DFT results

We ran hybrid DFT (HSE06) on Hf2CdC (R-3m) and found that its D(E) averaged from about 0.2 eV below to about 0.2 eV above E$_F$ is 0.362 states/eV per atom.

When rhombohedral Cu$_3$Pt intermetallic (R-3m, #166) (in the Cu$_3$Ni lattice) is calculated with vdW-DF-C09, the D(E) averaged from about 0.2 eV below to about 0.2 eV above E$_F$ is 0.362 states/eV per atom and the mean carrier speed at the Fermi energy is 7.739 10⁵ m/s.

When tetragonal Zr$_4$PdZn intermetallic (P4/mmm, #123) is calculated with hybrid DFT (HSE06), the D(E) averaged from about 0.2 eV below to about 0.2 eV above E$_F$ is 0.515 states/eV per atom.

When hexagonal TaNb$_2$C (tantalum niobium carbide) (P6$_3$/mmc, #194) is calculated with hybrid DFT (HSE06), the D(E) averaged from about 0.2 eV below to about 0.2 eV above E$_F$ is 0.808 states/eV per atom.

We ran rSCAN on orthorhombic HfTaWMo intermetallic (Pmmm, #47) (in the TiTaWMo lattice) and found that its D(E) averaged from about 0.2 eV below to about 0.2 eV above E$_F$ is 1.075 states/eV per atom and its mean carrier speed at the Fermi energy is 5.669 10⁵ m/s.

When rhombohedral Sc$_4$PdNi$_2$Cu intermetallic (R-3m, #166) ((10-10) in-plane biaxial strain of +0.5%) is calculated with optB86b-vdW, the D(E) averaged from about 0.2 eV below to about 0.2 eV above E$_F$ is 0.682 states/eV per atom.

When B1 ZrN ((111) in-plane biaxial strain of -1.6%) is calculated with hybrid DFT (HSE06), the D(E) averaged from about 0.2 eV below to about 0.2 eV above E$_F$ is 0.273 states/eV per atom, the mean carrier speed at the Fermi energy is 11.80 10⁵ m/s and the direction-averaged in-plane stress σ$_{ip}$ (positive for tension) is -7.498 GPa.

We ran r²SCAN+rVV10 on hexagonal Fe$_3$PbSi$_2$ (iron lead silicide) (P-6m2, #187) and found that its D(E) averaged from about 0.2 eV below to about 0.2 eV above E$_F$ is 0.459 states/eV per atom, its spin polarisation of the electronic states near the Fermi level is 10.36 % and its largest local magnetic moment (spin contribution) is 2.459 μ_B.

When rhombohedral LaNiAl$_4$Ge$_2$ (lanthanum nickel aluminum germanide) (R-3m, #166) ((0001) biaxial strain, ε$_∥$ = +2%, ε$_⊥$ = 0) is calculated with vdW-DF-C09, the D(E) averaged from about 0.2 eV below to about 0.2 eV above E$_F$ is 0.246 states/eV per atom.

We ran hybrid DFT (HSE06) on cubic Pt$_2$CuZn intermetallic (Fm-3m, #225) and found that its D(E) averaged from about 0.2 eV below to about 0.2 eV above E$_F$ is 0.124 states/eV per atom.

When cubic NiAlSb (nickel aluminum antimonide) (F-43m, #216) is calculated with DFT (r2SCAN), the D(E) averaged from about 0.2 eV below to about 0.2 eV above E$_F$ is 0.260 states/eV per atom and the mean carrier speed at the Fermi energy is 6.791 10⁵ m/s.

When orthorhombic BaPtAu$_4$ intermetallic (Cmmm, #65) is calculated with DFT (r2SCAN), the D(E) averaged from about 0.2 eV below to about 0.2 eV above E$_F$ is 0.281 states/eV per atom.